First-principles data

| crystal | symmetry | method | volume [Å³/atom] |
|---|---|---|---|
| Ba2CdH6 | Fm-3m, #225 | PBEsol+D3(BJ) | 13.8 |